crystal & system & method & remark & result \\
\hline
Si3N4 on the polar faces of Al0.25Ga0.75N & Al atom (bonded to 3 N at 1.85 to 1.89 Å; 2.0 Å from the defect's centre; 5.8 Å into the Al0.25Ga0.75N from the interface at the metal face (0001) of Al0.25Ga0.75N) at an N vacancy (charge +1; 5.8 Å into the Al0.25Ga0.75N from the interface at the N face (000-1) of Al0.25Ga0.75N) in a stack & HSE06 & one small model of the interface & ground-state IAO charge of Al 0.95 e \\
bulk AlAs (F-43m) in which 3.12% of the arsenic sites are occupied by germanium (impurity density 6.8×10²⁰ cm⁻³) & neutral dopants arranged periodically, fixed undoped r2SCAN cell, without spin-orbit interaction & TASK on r2SCAN geometries & not checked against measurements & energy shift upon doping of the lowest component of the split valence band maximum -0.373 eV; spectral weight (SW) of the lowest of the levels split from the top of the valence band 21 %; shift caused by doping in the second lowest of the levels split from the top of the valence band 0.215 eV; spectral weight of the second-lowest sublevel of the split valence band edge 78 % \\